Calculated properties

Calculations on WPt2 (space group Immm) with PBEsol yield a mean atomic volume of 15 Å3/atom.
Calculations on Au2 Sn1 (space group I4/mmm) with mBEEF yield a N(E) within ~0.2 eV of EF of 0.282 states/eV per atom and a Fermi-surface average of vF of 11.59 10⁵ m/s.
With PET-OMat-S (machine-learned potential), we obtain for SrMgRh2Ge2 (space group P-3m1) a mean atomic volume of 20 Å3/atom.
Calculations on Bi4 Ca1 O8 Sr1 (space group Cm) ((100) biaxial strain, ε = +2.4%) with r2SCAN+D3(BJ) yield a maximum first-shell bond length around oxygen of 2.298 Å and an out-of-plane strain normal to (100) of -1.113 %.
Calculations on Al2In2P2AsSb (space group P1) with PBEsol yield an effective mass of electrons of 0.10 m_e.
With LDA, we obtain for Hf1 I6 Ru1 (space group P-31m) a mean atomic volume of 33 Å3/atom.
With r2SCAN+rVV10, we obtain for Hg1 O6 Pt3 (space group Cmmm) a calculated energy gap of 0.4 eV.
With LDA, we obtain for AgHg2InSe4 (space group I-42m) an enthalpy of formation of -0.3 eV/atom.